DFT results

## FeNi2Bi (Pmma, No. 51)
r2SCAN+rVV10 results
theoretical density: 9.43 g/cm^3
formation energy ΔEcp relative to the most competing phases: 49 meV per atom
E_coh: 4.37 eV per atom
DOS at the Fermi level: 0.54 per eV per atom

## Sc5C3As (Pnnm, No. 58)
r²SCAN results
theoretical density: 4.01 g/cm^3
formation energy ΔEcp relative to the most competing phases: 28 meV per atom
E_coh: 5.93 eV per atom
DOS at the Fermi level: 0.14 per eV per atom

## Nb3Ga2 (P4/mbm, No. 127)
r²SCAN results
theoretical density: 8.30 g/cm^3
formation energy ΔEcp relative to the most competing phases: -34 meV per atom
E_coh: 5.44 eV per atom
DOS at the Fermi level: 0.37 per eV per atom

## CaMn2Co5 (P-3m1)
r²SCAN results
theoretical density: 5.93 g/cm^3
formation energy ΔEcp relative to the most competing phases: 76 meV per atom
E_coh: 4.06 eV per atom
DOS at the Fermi level: 0.59 per eV per atom

## Cu5Te2F (P-3m1, No. 164)
r2SCAN+rVV10 results
theoretical density: 6.89 g/cm^3
formation energy ΔEcp relative to the most competing phases: 145 meV per atom
E_coh: 3.57 eV per atom

## Ge2Si3Se5 (Pnma, No. 62)
r2SCAN+rVV10 results
theoretical density: 4.59 g/cm^3
formation energy ΔEcp relative to the most competing phases: 309 meV per atom
E_coh: 3.68 eV per atom

## Zn2N (Ia-3, No. 206)
r²SCAN results
theoretical density: 6.38 g/cm^3
formation energy ΔEcp relative to the most competing phases: 175 meV per atom
E_coh: 2.43 eV per atom
DOS at the Fermi level: 0.15 per eV per atom

## Li2Tc4O9 (P-3c1, No. 165)
r²SCAN results
theoretical density: 5.78 g/cm^3
formation energy ΔEcp relative to the most competing phases: 46 meV per atom
E_coh: 5.35 eV per atom

## BiHg3Se3SBr (P63mc, No. 186)
r2SCAN+rVV10 results
theoretical density: 7.79 g/cm^3
formation energy ΔEcp relative to the most competing phases: 55 meV per atom
E_coh: 2.27 eV per atom

## GaMoO2 (P-1, No. 2)
r²SCAN results
theoretical density: 6.93 g/cm^3
E_coh: 5.13 eV per atom
DOS at the Fermi level: 0.075 per eV per atom

## NiZr2O5 (Cmmm)
r2SCAN+U results
theoretical density: 5.10 g/cm^3
formation energy ΔEcp relative to the most competing phases: 68 meV per atom

## AgFe2OF5 (Pmma, No. 51)
r2SCAN+U results
theoretical density: 4.78 g/cm^3
formation energy ΔEcp relative to the most competing phases: 27 meV per atom

## La2WO5(O2) (P1, No. 1)
r2SCAN+rVV10 results
theoretical density: 6.84 g/cm^3
formation energy ΔEcp relative to the most competing phases: 61 meV per atom
E_coh: 6.61 eV per atom

## HgBe4Se5 (Cmc21, No. 36)
r2SCAN+rVV10 results
theoretical density: 5.52 g/cm^3
formation energy ΔEcp relative to the most competing phases: 42 meV per atom
E_coh: 3.74 eV per atom

## MgInO2 (Pmmn, No. 59)
r²SCAN results
theoretical density: 4.91 g/cm^3
formation energy ΔEcp relative to the most competing phases: 52 meV per atom
E_coh: 4.66 eV per atom

## Cu3TaO4 (P-62m, No. 189)
r²SCAN results
theoretical density: 7.19 g/cm^3
formation energy ΔEcp relative to the most competing phases: 333 meV per atom
E_coh: 5.18 eV per atom

## Ni3PdSb3 (C2/c, No. 15)
r2SCAN+rVV10 results
theoretical density: 9.29 g/cm^3
formation energy ΔEcp relative to the most competing phases: 75 meV per atom
E_coh: 4.16 eV per atom
DOS at the Fermi level: 0.47 per eV per atom

## Ir2O3 (P-1, No. 2)
r²SCAN results
theoretical density: 12.95 g/cm^3
formation energy ΔEcp relative to the most competing phases: 74 meV per atom
E_coh: 5.33 eV per atom
DOS at the Fermi level: 0.52 per eV per atom

## CuWF8 (P-1)
r2SCAN+rVV10 results
theoretical density: 5.12 g/cm^3
formation energy ΔEcp relative to the most competing phases: 14 meV per atom
E_coh: 4.54 eV per atom

## MgAl2SnSb4 (I-42m, No. 121)
r2SCAN+rVV10 results
theoretical density: 4.50 g/cm^3
E_coh: 3.20 eV per atom

## Sc4CS5 (P-1)
r²SCAN results
theoretical density: 2.95 g/cm^3
formation energy ΔEcp relative to the most competing phases: 104 meV per atom
E_coh: 5.72 eV per atom

## CrN (P63/mmc)
r²SCAN results
theoretical density: 6.20 g/cm^3
formation energy ΔEcp relative to the most competing phases: 22 meV per atom
E_coh: 4.98 eV per atom
observed: CrN (NaCl type, Fm-3m): cohesive energy = 5.14 eV per atom; CrN (cubic, Fm-3m): density = 6.141 g/cm³ (X-ray density)

## TaO2 (Fm-3m, No. 225)
r²SCAN results
theoretical density: 11.44 g/cm^3
formation energy ΔEcp relative to the most competing phases: 297 meV per atom
E_coh: 7.14 eV per atom
DOS at the Fermi level: 0.47 per eV per atom
observed: TaO2 (phase not stated): density = 10 g/cm³ (tetragonal)

## Ba3RhAs3 (P63/mmc, No. 194)
r²SCAN results
theoretical density: 4.96 g/cm^3
formation energy ΔEcp relative to the most competing phases: 352 meV per atom
E_coh: 3.74 eV per atom
DOS at the Fermi level: 0.89 per eV per atom